PBE+D3(BJ) predicts that rock-salt InSe (Fm-3m) has a DOS near E_F (about ±0.2 eV) of 0.490 states/eV per atom, a mean magnitude of the group velocity on the Fermi surface of 8.586 10⁵ m/s, a G_H of 16.96 GPa, a polycrystalline Young's modulus (Hill) of 46.21 GPa, an E − E(R3m) of 29.72 meV per atom and a Poisson's ratio (Voigt–Reuss–Hill average) of 0.363. GGA-PBEsol gives orthorhombic MgW intermetallic (Cmmm, No. 65) ((001) biaxial strain, ε = +1.5%) a DOS near E_F (about ±0.2 eV) of 0.548 states/eV per atom, a mean magnitude of the group velocity on the Fermi surface of 4.928 10⁵ m/s, a strain energy of 8.763 meV per atom and an average in-plane stress (tensile positive) of 5.679 GPa. revTPSS predicts that NiAg2Cu4 (I4mm) (-4.5% biaxial strain in the (001) plane, other dimensions held) has a DOS near E_F (about ±0.2 eV) of 0.336 states/eV per atom. r²SCAN gives HfZr (P-6m2) (-3% biaxial strain in the (0001) plane) a DOS near E_F (about ±0.2 eV) of 0.773 states/eV per atom and an average in-plane stress (tensile positive) of -6.132 GPa. revPBE gives tetragonal CaHf2Pb2 intermetallic (P4/nmm, No. 129) a DOS near E_F (about ±0.2 eV) of 1.059 states/eV per atom. vdW-DF gives rhombohedral CGe4Si3Sn2 (R3m, No. 160) (at 4 GPa) a DOS near E_F (about ±0.2 eV) of 0.108 states/eV per atom. r²SCAN predicts that orthorhombic nickel monosilicide (NiSi) (Pmmn, No. 59) ((001) biaxial strain, ε = -0.75%) has a DOS near E_F (about ±0.2 eV) of 0.268 states/eV per atom and a mean magnitude of the group velocity on the Fermi surface of 6.076 10⁵ m/s. GGA-PBEsol predicts that Pd2Ni2GeSi3 (Pm) (-1.5% biaxial strain in the (001) plane, other dimensions held) has a DOS near E_F (about ±0.2 eV) of 0.339 states/eV per atom.